Simulation summary

At the r²SCAN+rVV10 level, monoclinic Cs3Ca2NpSe6 (cesium calcium neptunium selenide) (space group #12) shows a normalized first moment of the occupied Se 4p projected density of states about the VBM of -1.34 eV.
According to r²SCAN+rVV10, cubic Cs4PbSn3Cl12 (cesium lead tin chloride) (space group #229) has a normalized first moment of the occupied Sn 5s projected density of states about the VBM of -6.03 eV, a tin 5p occupation number per atom of 1.4, a chlorine 3p occupation number per atom of 5.6 and a normalized first moment of the occupied Cl 3p projected density of states about the VBM of -4.22 eV.
At the r²SCAN+U level, KLiPuCl5 (space group C2/c) shows a normalized first moment of the occupied Cl 3p projected density of states about the VBM of -2.65 eV.
According to r²SCAN+rVV10, triclinic RbAcSn2Cl8 (rubidium actinium tin chloride) (space group #2) has a normalized first moment of the occupied Sn 5s projected density of states about the VBM of -4.18 eV, a tin 5p occupation number per atom of 1.5, a chlorine 3p occupation number per atom of 5.4 and a normalized first moment of the occupied Cl 3p projected density of states about the VBM of -2.12 eV.
According to r²SCAN+rVV10, tetragonal SrGa2Te4 (strontium gallium telluride) (space group #97) has a normalized first moment of the occupied Te 5p projected density of states about the VBM of -1.99 eV.
According to r²SCAN+rVV10, monoclinic Rb3Sr2UTe6 (rubidium strontium uranium telluride) (space group #12) has a normalized first moment of the occupied Te 5s projected density of states about the VBM of -9.41 eV, a tellurium 5p occupation number per atom of 4.9 and a normalized first moment of the occupied Te 5p projected density of states about the VBM of -1.00 eV.
At the r²SCAN+rVV10 level, CsPaH2Cl8 (space group P-1) shows a normalized first moment of the occupied H 1s projected density of states about the VBM of -4.59 eV, a chlorine 3p occupation number per atom of 5.3 and a normalized first moment of the occupied Cl 3p projected density of states about the VBM of -1.17 eV.
According to r²SCAN+rVV10, triclinic Na2AgCeBr8 (sodium silver cerium bromide) (space group #2) has a normalized first moment of the occupied Br 4p projected density of states about the VBM of -1.82 eV.
According to r²SCAN+rVV10, rhombohedral AgSn2TeS3 (space group #166) has a normalized first moment of the occupied Te 5s projected density of states about the VBM of -11.09 eV, a tellurium 5p occupation number per atom of 4.3, a normalized first moment of the occupied Te 5p projected density of states about the VBM of -2.44 eV, a sulfur 3p occupation number per atom of 4.7 and a normalized first moment of the occupied S 3p projected density of states about the VBM of -3.42 eV.
According to r²SCAN+rVV10, orthorhombic Sr3GaAs3 (strontium gallium arsenide) (space group #62) has a normalized first moment of the occupied As 4p projected density of states about the VBM of -1.51 eV.
According to r²SCAN+U+rVV10, tetragonal Tl2MoBr6 (thallium molybdenum bromide) (space group #87) has a normalized first moment of the occupied Br 4p projected density of states about the VBM of -1.92 eV.
At the r²SCAN+rVV10 level, monoclinic AuSbI4 (space group #15) shows a normalized first moment of the occupied I 5p projected density of states about the VBM of -2.01 eV.
At the DFT (r2SCAN) level, tetragonal LiLaPH (space group #129) shows a normalized first moment of the occupied H 1s projected density of states about the VBM of -3.57 eV.
At the r²SCAN+rVV10 level, monoclinic KSbCl6 (space group #15) shows a normalized first moment of the occupied Cl 3p projected density of states about the VBM of -1.29 eV.
According to r²SCAN+rVV10, rhombohedral As2TeSe2 (space group #166) has a normalized first moment of the occupied Te 5p projected density of states about the VBM of -2.74 eV, a selenium 4p occupation number per atom of 4.2 and a normalized first moment of the occupied Se 4p projected density of states about the VBM of -3.04 eV.
At the r²SCAN+U+rVV10 level, rhombohedral Tl6CoCl8 (thallium cobalt chloride) (space group #166) shows a normalized first moment of the occupied Cl 3p projected density of states about the VBM of -2.34 eV.
According to r²SCAN+rVV10, monoclinic CdGaIBr4 (space group #12) has a normalized first moment of the occupied I 5p projected density of states about the VBM of -1.43 eV, a bromine 4p occupation number per atom of 5.4 and a normalized first moment of the occupied Br 4p projected density of states about the VBM of -1.98 eV.
According to r²SCAN+U+rVV10, rhombohedral Na3Tl3NiBr8 (sodium thallium nickel bromide) (space group #166) has a normalized first moment of the occupied Br 4p projected density of states about the VBM of -1.90 eV.
According to r²SCAN+rVV10, C10H10CoI (space group Cmcm) has a normalized first moment of the occupied I 5p projected density of states about the VBM of -0.14 eV.
At the r²SCAN+rVV10 level, monoclinic BaSn3S4 (barium tin sulfide) (space group #6) shows a normalized first moment of the occupied S 3p projected density of states about the VBM of -2.97 eV.
According to r²SCAN+rVV10, AgPbBiSe3 (space group P21/m) has a normalized first moment of the occupied Bi 6s projected density of states about the VBM of -10.36 eV, a bismuth 6p occupation number per atom of 2.3, a selenium 4p occupation number per atom of 4.6 and a normalized first moment of the occupied Se 4p projected density of states about the VBM of -2.29 eV.
According to DFT (r2SCAN), LuHSe (space group P-6m2) has a normalized first moment of the occupied Se 4p projected density of states about the VBM of -3.08 eV.
At the r²SCAN+rVV10 level, NpHCl5 (space group C2/c) shows a normalized first moment of the occupied Cl 3p projected density of states about the VBM of -2.41 eV.
At the r²SCAN+rVV10 level, monoclinic Rb2KPaCl8 (rubidium potassium protactinium chloride) (space group #10) shows a normalized first moment of the occupied Pa 5f projected density of states about the VBM of -3.26 eV, a chlorine 3p occupation number per atom of 5.4 and a normalized first moment of the occupied Cl 3p projected density of states about the VBM of -2.80 eV.